DFT results

crystal & space group & system & method & result & experiment \\
\hline
Y2CdP2Br2 & R3m & - & SevenNet-0 (machine-learned potential) & formation energy per atom -1.22 eV/atom & - \\
AuInO2 & R-3m, no. 166 & point defect N(O), 25% N-doped & DFT (LDA) & electronic density of states near the Fermi level (within about 0.4 eV) 0.459 states/eV per atom & - \\
InScO3 & C2/m & (100) surface, 17.2 Å film & MACE-MPA-0+D3(BJ) (machine-learned potential) & surface energy per unit area 1.20 J/m2 & - \\
ordered Si0.5Ge0.5(11-20) slab & P-6m2, no. 187 & H-passivated thin film, t = 9.8 Å & DFT-r2SCAN & VBM depth below vacuum 4.73 eV & - \\
TiMoN2 & P-3m1 & - & SevenNet-l3i5 (machine-learned potential) & arithmetic mean of the Voigt and Reuss shear moduli 84.28 GPa; Hill-averaged Young's modulus 228.9 GPa; second-order elastic constant C11 379.9 GPa; second-order elastic constant C12 222.8 GPa; second-order elastic constant C13 160.5 GPa; second-order elastic constant C33 583.0 GPa & - \\
GeSb2Se2Te2 & - & neutral point defect Vac(Ge) in a sheet, simulation box of 28 atoms & rVV10 & thickness d from the bottommost to the topmost atom 11.00 Å; average outward relaxation of the first-neighbor shell around the defect -0.120 Å; largest atomic shift in the host crystal 1.007 Å & - \\
Sn2Sc2Te5 & Cm, no. 8 & - & revPBE & CBM effective mass 1.41 m₀ & - \\
GaAlNAs(11-20) slab & R3m, no. 160 & 3.5 Å slab & PW91 & VBM depth below vacuum 5.49 eV & - \\
YAl5N6 & P2/m, no. 10 & - & DFT-r2SCAN & volume per atom 9.4 A^3/atom & - \\
GeSi2N4 & Pm, no. 6 & neutral point defect Vac(N) (site 4 of 8), simulation box of 28 atoms & DFT (LDA) & average outward relaxation of the first-neighbor shell around the defect -0.071 Å; largest atomic shift in the host crystal 0.152 Å & - \\
TiNiSi2 & Pmn21, no. 31 & - & DFT-PBEsol & volume per atom 12.7 A^3/atom & - \\
BaPbTiSnO6 & Imm2, no. 44 & - & MACE-MPA-0 (machine-learned potential) & arithmetic mean of the Voigt and Reuss shear moduli 34.22 GPa; Hill-averaged Young's modulus 86.54 GPa; maximum zone-centre vibrational frequency of the computational cell 750.7 cm⁻¹; Poisson's ratio (Voigt–Reuss–Hill average) 0.264; longitudinal sound velocity vl (polycrystalline) 4.012 km s⁻¹; polycrystalline transverse sound velocity 2.270 km s⁻¹ & - \\
AgSiF6 & P-1, no. 2 & ultrathin sheet, 2-layer & vdW-DF-cx & electron work function 8.82 eV & - \\
diantimony triselenide & - & point defect Hg(Sb) in a sheet, on 1 of 14 sublattice sites & DFT-PBEsol & lattice parameter along the a axis 3.989 Å; thickness d from the bottommost to the topmost atom 6.937 Å; ⟨d⟩ from the doped site to its 6 NNs 3.188 Å; ΔA_atom/A_atom -0.431 % & - \\
B6P5As & Cm, no. 8 & - & PET-MAD-S 1.6+D3(BJ) (machine-learned potential) & arithmetic mean of the Voigt and Reuss shear moduli 152.7 GPa; Hill-averaged Young's modulus 351.6 GPa; Poisson's ratio (Voigt–Reuss–Hill average) 0.151; HV (empirical estimate) 23.06 GPa & - \\
2H-moly disulfide & P63/mmc, no. 194 & neutral point defect Vac(S), simulation box of 24 atoms & PBE+D3(BJ) & average outward relaxation of the first-neighbor shell around the defect -0.026 Å; largest atomic shift in the host crystal 0.038 Å & - \\
PtPdSe4(010) slab & P21/c, no. 14 & 11.8 Å slab & HSE06@PBE & calculated band-gap energy 0.75 eV & - \\
Ti & Fm-3m & (001) surface, 10.1 Å film & DFT-PBE & electron work function 3.76 eV & Ti (P63/mmc): work function 4.33 eV (approximate) \\
RhIrO4(100) slab & Cmmm, no. 65 & 9.6 Å slab & DFT-r2SCAN & calculated band-gap energy 0.00 eV & - \\
AlB2-type titanium diboride(11-20) slab & P6/mmm, no. 191 & 6.0 Å slab & DFT-PBEsol & electronic density of states near the Fermi level (within about 0.2 eV) 0.453 states/eV per atom & - \\
PtCdPb(100) slab & P4/nmm, no. 129 & 11.8 Å slab & DFT-PBE & surface energy per unit area 0.52 J/m2 & - \\
C40 niobium disilicide(0001) slab & P6222, no. 180 & 10.9 Å slab & DFT-PBEsol & electronic density of states near the Fermi level (within about 0.2 eV) 0.752 states/eV per atom & - \\
ordered Mg0.2Zn0.8S & Imm2, no. 44 & - & DFT-PBEsol & formation energy per atom -0.94 eV/atom & - \\
TiRuO4 & - & (010) surface slab, ~13 Å thick ({110} of the parent tetragonal lattice) & DFT-r2SCAN & net magnetic moment μ 0.33 μ_B/atom & - \\